Ba<sub>3</sub>In(BO<sub>3</sub>)<sub>3</sub>(11-20) surface (space group R-3), terminated by a half-occupied layer of Ba<sub>2</sub>O<sub>2</sub> over Ba, from the bulk band edges
functional: HSE06
valence band maximum below the vacuum level: 4.56 eV

strontium magnesium bismuth antimonide Sr<sub>2</sub>MgBiSb (space group Cmc2<sub>1</sub>), (100) surface plane, terminated by Sr<sub>2</sub>MgBiSb over Sr<sub>2</sub>MgBiSb, from the bulk band edges
functional: r2SCAN+rVV10
valence band maximum below the vacuum level: 3.99 eV

HfO2 (space group Pca21), Ti on Hf's site next to a vacancy of Hf
functional: HSE06
remark: Ti_Hf–v_Hf(-5) may not be converged; Ti_Hf–v_Hf(-6) may not be converged; Ti_Hf–v_Hf can rearrange into a lower defect
(-6/-5) charge transition level above the VBM: 5.78 eV
(-6/-5) charge transition level below the CBM: 0.30 eV

rossite (CaV<sub>2</sub>O<sub>6</sub>·4H<sub>2</sub>O), (001) surface plane, terminated by H over H and O, from the bulk band edges
functional: HSE06
electron affinity χ: 4.88 eV